formula	case	functional	remark	result
amorphous SiO2 with 4.1 OH per nm²	reaction O-H* + MoO2Cl2 → O-MoO2Cl* + HCl at a full inhibitor layer of (dimethylamino)dimethyl(3,3,3-trifluoropropyl)silane (bound by SiMe2(C2H4CF3)(NMe2) + H* → SiC5H10F3* + C2H7N; 2.1 per nm²), 1.45 nm² cell	rev-vdW-DF2//r2SCAN+rVV10	not checked against measurements; one patch of a glass that a learned potential made; the slab has a lower form	reaction energy (from the separated reactants to the adsorbed products) 0.35 eV; reaction energy (from the separated reactants to the separated products) 0.61 eV
bare TiN(100)	reaction [C4H9S]* + MoO2Br2 → Br* + [C4H9S]MoO2Br* at a full inhibitor layer of butanethiol (bound by BuSH → C4H9S* + ½ H2; 5.6 per nm²), less one molecule per cell,, 1.78 nm² cell, gas at 10 Pa	transition-state theory on rev-vdW-DF2//r2SCAN+rVV10	not checked against measurements; a higher saddle may lie on the way; from a constrained structure, not a true saddle; in the adsorbed product the ligand only bridges to the surface; other bonds change too; the reference layer relaxed to a lower form; the top is only an upper limit; the top may be a constrained point on the way into the layer; the top of the way in, as none of the reaction's own was located; with estimated vibrations	log10 of the reverse rate constant in s⁻¹ (400 °C) -1.3
bare Ru(0001)	reaction Hf(MeCp)2Me2 → HfC7H10* + C6H7* + CH3* (in which further bonds part too; Hf(MeCp)2Me2 = dimethylbis(methylcyclopentadienyl)hafnium), 1.57 nm² cell, gas at 10 Pa	transition-state theory on r2SCAN+rVV10	this method missed its lab check on sticking probabilities; a higher saddle may lie on the way; a lower path may exist; other bonds change too; the saddle may be that of another motion	log10 of the reverse rate constant in s⁻¹ (250 °C) -1.2; log10 of the reaction probability per collision (250 °C) 0.0
amorphous HfO2 with 6.7 OH per nm²	reaction [C4H9S]* + GaMe3 → Me* + [C4H9S]GaMe2 (GaMe3 = trimethylgallium) at a full inhibitor layer of butanethiol (bound by BuSH + OH* → C4H9S* + H2O; 3.3 per nm²), 1.19 nm² cell	ωB97M-V//r2SCAN+rVV10	not checked against measurements; one patch of a glass that a learned potential made	reaction energy (from the separated reactants to the separated products) 0.77 eV
a-Al2O3 with 7.2 F/nm²	reaction Hf(MeCp)2Me(OMe) → Hf(MeCp)2(OMe)* + Me* (Hf(MeCp)2Me(OMe) = methoxo(methyl)bis(methylcyclopentadienyl)hafnium), surface cell area 2.22 nm²	HSE06-D3(BJ)//r2SCAN+rVV10	not checked against measurements; a structure isn't fully relaxed; one patch of a glass that a learned potential made; the slab has a lower form	reaction energy (from the separated reactants to the adsorbed products) -1.48 eV
disordered RuO2 layer on Ru(0001), with 3.8 OH per nm² (a model of ruthenium's native oxide)	reaction MoCl5 → MoCl4* + Cl* at a full inhibitor layer of 3-hexyne (bound by hexyne → C6H10*; 0.6 per nm²), 1.57 nm² cell, gas at 10 Pa	transition-state theory on r2SCAN+rVV10	not checked against measurements; from a constrained structure, not a true saddle; its electronic state is in doubt; one patch of a glass that a learned potential made; the product can fall back, so it assumes a further step that takes 1 s; with estimated vibrations	log10 of the net rate per site in s⁻¹, ignoring competing reactions (250 °C) -1.9; log10 of the net rate per site in s⁻¹, ignoring competing reactions (400 °C) -1.4; log10 of the net rate per site in s⁻¹, ignoring competing reactions (550 °C) -2.6
clean (111) facet of Rh	bis(ethylcyclopentadienyl)ruthenium adsorbed on a full inhibitor layer of butanethiol (bound by BuSH → C4H9S* + ½ H2; 7.0 per nm²), less one molecule per cell,, 0.99 nm² slab cell, gas phase at 10 Pa	transition-state theory on r2SCAN+rVV10	not checked against measurements; r2SCAN+rVV10's magnetism here may be an artefact; the reference layer relaxed to a lower form; with estimated vibrations	log10 of the equilibrium fractional coverage by the intact molecule, ignoring reactions (250 °C) -8.3
clean (110) facet of Mo	reaction MoCl5 → MoCl4* + Cl* at a full inhibitor layer of octylphosphonic acid (bound by OctPO3H2 → PC8H18O3* + ½ H2; 5.9 per nm²), less one molecule per cell,, 1.54 nm² slab cell, gas phase at 10 Pa	transition-state theory on optB88-vdW//r2SCAN+rVV10	not checked against measurements; each molecule is taken to wait as the bound ion; from a constrained structure, not a true saddle; the adsorbed precursor is ionized, so this holds only at about one per cell; the reference layer relaxed to a lower form; the top may be a constrained point on the way into the layer; with estimated vibrations	log10 of the rate constant of the reaction from the adsorbed state in s⁻¹ (400 °C) -6.7
bare Co(0001)	reaction HfCp2Cl2 → C10H9Cl2Hf* + H* (by C-H scission; HfCp2Cl2 = dichlorobis(cyclopentadienyl)hafnium), 0.84 nm² cell, gas at 10 Pa	transition-state theory on r2SCAN+rVV10	this method missed its lab check on sticking probabilities; crowded by its periodic images; the adsorbed molecule has a nearly broken bond; with estimated vibrations	Arrhenius activation energy of the reaction from the adsorbed state (250 °C) 0.62 eV; log10 of the prefactor of the reaction from the adsorbed state in s⁻¹ (250 °C) 12.0; log10 of the rate constant of the reaction from the adsorbed state in s⁻¹ (250 °C) 6.1
Si(100)-(2×1), with one H on each dimer atom	reaction NiCp2 → NiC10H10* (in which the surface's Si-Si bond parts; NiCp2 = bis(cyclopentadienyl)nickel), 1.18 nm² cell, gas at 10 Pa	transition-state theory on optB88-vdW//r2SCAN+rVV10	r2SCAN+rVV10 missed its lab check on sticking probabilities; a spin crossing wasn't calculated; its electronic state is in doubt; with estimated vibrations	log10 of the rate constant of the reaction from the adsorbed state in s⁻¹ (250 °C) -3.2
clean (110) facet of W	reaction C7H18NO2Si* → C3H8N* + C4H10O2Si* at a full inhibitor layer of (3-aminopropyl)triethoxysilane (bound by APTES → SiC7H18NO2* + C2H5O*; 1.3 per nm²), surface cell area 1.48 nm²	transition-state theory on r2SCAN+rVV10	this method missed its lab check on layers' densities and losses; the products may lie far above their lowest places; with estimated vibrations	log10 of the reverse rate constant in s⁻¹ (250 °C) 6.4
product state of O-H* + RuCpEt(CO)2 → O-Ru(C5H5)(CO)2* + C2H6 on amorphous Ta2O5 with 4.7 OH per nm²	reaction Ru(C5H5)(CO)2* + H2 → RuH(CO)2* + CpH, 1.27 nm² slab cell, gas phase at 10 Pa	transition-state theory on rev-vdW-DF2//r2SCAN+rVV10	not checked against measurements; a higher saddle may lie on the way; one patch of a glass that a learned potential made; the slab has a lower form	log10 of the rate constant of the reaction from the adsorbed state in s⁻¹ (250 °C) -1.9
bare Cu(111)	reaction C4H11O3Si* + H2 → Si(nBu)(OH)3 + H* at a full inhibitor layer of butyltrihydroxysilane (bound by Si(nBu)(OH)3 → SiC4H11O3* + ½ H2; 5.4 per nm²), 1.48 nm² cell, gas at 10 Pa	transition-state theory on optB88-vdW//r2SCAN+rVV10	r2SCAN+rVV10 missed its lab check on layers' densities and losses; may be too slow, as its settled product isn't used; other bonds change too; the reference surface relaxed to a lower form; the saddle may be that of another motion; the top comes before the co-reactant splits	log10 of the net rate per site in s⁻¹, ignoring competing reactions (150 °C) -13.3; log10 of the net rate per site in s⁻¹, ignoring competing reactions (250 °C) -10.2; log10 of the net rate per site in s⁻¹, ignoring competing reactions (350 °C) -8.1; log10 of the net rate per site in s⁻¹, ignoring competing reactions (450 °C) -6.6
wurtzite CoO(0001) with 5.7 bridging OH per nm² (a model of native cobalt oxide)	reaction C6H11O* + H* → C6H12O at a full inhibitor layer of 3-hexyne (bound by hexyne + H* → C6H11*; 2.8 per nm²), surface cell area 1.40 nm²	transition-state theory on HSE06-D3(BJ)//r2SCAN+rVV10	r2SCAN+rVV10 missed its lab check on layers' densities and losses; the saddle may be that of another motion	Arrhenius activation energy of the forward reaction (250 °C) 1.90 eV; log10 of the rate constant of the forward reaction in s⁻¹ (250 °C) -4.7; log10 of the reverse rate constant in s⁻¹ (250 °C) 11.4
AlN(0001), with NH2 on three in four of the top Al atoms and NH3 on the rest, carrying the product of Mo(C6H6)2 → Mo(C6H6)* + C6H6	reaction Mo(C6H6)* + H2 → Mo(H2)* + C6H6 (with the co-reactant's H-H bond parted), 1.00 nm² slab cell, gas phase at 10 Pa	transition-state theory on optB88-vdW//r2SCAN+rVV10	not checked against measurements; a lower path may exist; from a constrained structure, not a true saddle; its electronic state is in doubt; the polar slab has an unscreened field; the precursor's own reaction is doubtful; with estimated vibrations	Arrhenius activation energy of the reaction from the adsorbed state (250 °C) 1.49 eV; log10 of the rate constant of the reaction from the adsorbed state in s⁻¹ (250 °C) -4.4; log10 of the reaction probability per collision (250 °C) -16.2
amorphous MoO3 with 4.1 OH per nm² (a model of molybdenum's native oxide), carrying the product of O-H* + Mo(NMe2)4 → O-Mo(NMe2)3* + HNMe2	H2 adsorbed, 1.46 nm² slab cell, gas phase at 10 Pa	transition-state theory on r2SCAN+rVV10	not checked against measurements; includes a rearrangement of the surface; its electronic state is in doubt; one patch of a glass that a learned potential made; the precursor's own reaction is doubtful	log10 of the equilibrium fractional coverage by the intact molecule, ignoring reactions (250 °C) -10.5